First-principles data

We ran r²SCAN+rVV10 on SbSeBr (P3m1) and found that its V/N is 29.8 Å³/atom.
We ran r²SCAN on Y5In2As (Amm2) and found that its V/N is 27.7 Å³/atom.